{"formula": "CoLaGe", "sg": "P4/nmm", "case": "↑↓↑↓ spin stacking of (100) planes", "xc": "HISS", "remark": "doubtful: it includes the strain energy of another functional's geometry", "energy relative to the ferromagnetic start [meV per Co atom]": -90.20}
{"formula": "MgLa2Co2", "sg": "Cmmm", "case": "no spin", "xc": "SCAN+rVV10", "remark": "doubtful: it includes the strain energy of another functional's geometry", "energy relative to the ferromagnetic start [meV per Co atom]": 214.2}
{"formula": "CoLiCl3", "sg": "Cmc21", "case": "↑↓↑↓ spin stacking of (001) planes", "xc": "DFT (LDA)", "remark": "doubtful: it includes the strain energy of another functional's geometry", "energy relative to the ferromagnetic start [meV per Co atom]": 1.56}
{"formula": "Co2YBaO5", "sg": "P4/mmm", "case": "spin-paired calculation", "xc": "PBEsol+SOC", "remark": "doubtful: it includes the strain energy of another functional's geometry", "energy relative to the ferromagnetic start [meV per Co atom]": -60.48}
{"formula": "CoPbS2", "sg": "P4/nmm", "case": "spin-paired calculation", "xc": "AM05", "remark": "doubtful: it includes the strain energy of another functional's geometry", "energy relative to the ferromagnetic start [meV per Co atom]": -0.19}
{"formula": "Sc3HfCo4", "sg": "Pmmm", "case": "spins alternating (100) planes", "xc": "DFT-r2SCAN", "remark": "doubtful: it includes the strain energy of another functional's geometry", "energy relative to the ferromagnetic start [meV per Co atom]": 48.69}
{"formula": "ZnPdCo2Sc4", "sg": "R-3m", "case": "↑↓↑↓ spin stacking of (0001) planes", "xc": "vdW-DF2", "remark": "doubtful: it includes the strain energy of another functional's geometry", "energy relative to the ferromagnetic start [meV per Co atom]": 0.01}
{"formula": "Co3GeTe4", "sg": "I-42m", "case": "spin-paired calculation", "xc": "DFT (LDA)", "remark": "doubtful: it includes the strain energy of another functional's geometry", "energy relative to the ferromagnetic start [meV per Co atom]": -212.1}
{"formula": "CoB4O7", "sg": "Cmcm", "case": "spin-paired calculation", "xc": "DFT-r2SCAN", "remark": "doubtful", "energy relative to the ferromagnetic start [meV per Co atom]": 1435}
{"formula": "SnCo8", "sg": "I4/mmm", "case": "spin-paired calculation", "xc": "WC", "remark": "doubtful: it includes the strain energy of another functional's geometry", "energy relative to the ferromagnetic start [meV per Co atom]": 153.8}
{"formula": "SrMgCoGa2", "sg": "P4/mmm", "case": "no spin", "xc": "mBEEF", "remark": "doubtful: it includes the strain energy of another functional's geometry", "energy relative to the ferromagnetic start [meV per Co atom]": 59.98}
{"formula": "InCoHf2", "sg": "P4/mmm", "case": "↑↓↑↓ spin stacking of (001) planes", "xc": "r2SCAN-L", "remark": "doubtful: it includes the strain energy of another functional's geometry", "energy relative to the ferromagnetic start [meV per Co atom]": -4.15}
{"formula": "Ga4Co8NbTa3", "sg": "Pm-3m", "case": "↑↓↑↓ spin stacking of (111) planes", "xc": "MS-B86bl", "remark": "doubtful: it includes the strain energy of another functional's geometry", "energy relative to the ferromagnetic start [meV per Co atom]": 291.1}
{"formula": "dhcp Co", "sg": "P63/mmc", "case": "spin-paired calculation", "xc": "DFT (LDA)", "remark": "doubtful: it includes the strain energy of another functional's geometry", "energy relative to the ferromagnetic start [meV per Co atom]": 91.19}
{"formula": "CoAu5", "sg": "Cmmm", "case": "spin-paired calculation", "xc": "N12", "remark": "doubtful: it includes the strain energy of another functional's geometry", "energy relative to the ferromagnetic start [meV per Co atom]": 237.0}
{"formula": "CoAl2Nb", "sg": "I4/mmm", "case": "↑↓↑↓ spin stacking of (001) planes", "xc": "rMS-RPBEl", "remark": "doubtful: it includes the strain energy of another functional's geometry", "energy relative to the ferromagnetic start [meV per Co atom]": -60.89}